DFT results

* GaN, Ca_Ga–Si_Ga complex, spin-1/2 center with charge +1 and roughly C1 symmetry: r²SCAN on HSE06 geometries net spin on all the Ca atoms 0.04 electrons, net spin on all the Ga atoms -0.03 electrons, net spin on all the N atoms 0.99 electrons, net spin on all the Si atoms 0.00 electrons